{"compound": "L12 ZrRh3", "system": "+2.4% biaxial strain in the (111) plane", "method": "PBEsol", "remark": "without LO-TO splitting", "ω_max(Γ) [1/cm]": 208}
{"compound": "Ca4AsSe2Cl", "space_group": "I4/mmm", "method": "PBEsol", "remark": "without LO-TO splitting", "ω_max(Γ) [1/cm]": 218}
{"compound": "intermetallic Ag4Zn2InGa", "space_group": "Cmmm", "system": "+1.5% uniaxial strain along [001], other dimensions held", "method": "PBEsol", "remark": "without LO-TO splitting", "ω_max(Γ) [1/cm]": 172}
{"compound": "intermetallic AuZn5", "space_group": "P-62m", "system": "-1.5% biaxial strain in the (0001) plane", "method": "HSE06", "remark": "without LO-TO splitting", "ω_max(Γ) [1/cm]": 198}
{"compound": "indium hafnium bromide (In2HfBr6)", "space_group": "C2/m", "method": "r2SCAN", "remark": "without LO-TO splitting", "ω_max(Γ) [1/cm]": 203}
{"compound": "A15 Cr3Ge", "method": "HSE06", "remark": "without LO-TO splitting", "ω_max(Γ) [1/cm]": 341}
{"compound": "tantalum niobium phosphide (TaNbP2)", "space_group": "Pmm2", "system": "+1.5% biaxial strain in the (010) plane, other dimensions held", "method": "r2SCAN", "remark": "without LO-TO splitting", "ω_max(Γ) [1/cm]": 388}
{"compound": "nickel silver nitride (Ni3AgN)", "space_group": "Pm-3m", "system": "-1.5% biaxial strain in the (001) plane", "method": "HSE06", "remark": "without LO-TO splitting", "ω_max(Γ) [1/cm]": 586}
{"compound": "intermetallic SrCa2Bi2", "space_group": "P-3m1", "method": "r2SCAN", "remark": "without LO-TO splitting", "ω_max(Γ) [1/cm]": 179}
{"compound": "LaCuO", "space_group": "P4/nmm", "system": "on the lattice of LaAuO", "method": "HSE06", "remark": "without LO-TO splitting", "ω_max(Γ) [1/cm]": 444}
{"compound": "ZrCuSn", "space_group": "P63mc", "system": "+1% biaxial strain in the (0001) plane", "method": "PBEsol", "remark": "without LO-TO splitting", "ω_max(Γ) [1/cm]": 209}
{"compound": "PdNO2Cl6", "space_group": "Cmmm", "system": "at 1.5 GPa", "method": "HSE06+D3(BJ)", "remark": "without LO-TO splitting", "ω_max(Γ) [1/cm]": 2484}